| formula | case | functional | remark | result |
|---|---|---|---|---|
| bare Mo(110) surface | reaction Hf(NMe2)4 → C8H23HfN4* + H* (by C-H scission; Hf(NMe2)4 = tetrakis(dimethylamido)hafnium) at a full inhibitor layer of butanal (bound by butanal → C4H7O* + ½ H2; 5.9 per nm²), less one molecule per cell,, A = 1.54 nm² per cell | r²SCAN+rVV10 | - | Bader charge of the reacting Mo atom at the transition state 0.09 e; Bader charge of the reacting C atom at the transition state 0.49 e; Bader charge of the reacting H atom at the transition state -0.29 e |
| amorphous SiO2 surface bearing 4.1 OH groups per nm² | reaction O-H* + MoCl5 → O-MoCl4* + HCl at a full inhibitor layer of (tert-butyl)(dimethylamino)dimethylsilane (bound by SiMe2(tBu)(NMe2) + H* → SiC6H15* + C2H7N; 2.1 per nm²), A = 1.45 nm² per cell | r²SCAN+rVV10 | one patch of a glass that a learned potential made; the slab has a lower form | Bader charge of the reacting Mo atom at the transition state 2.24 e; Bader charge of the reacting Cl atom at the transition state -0.57 e |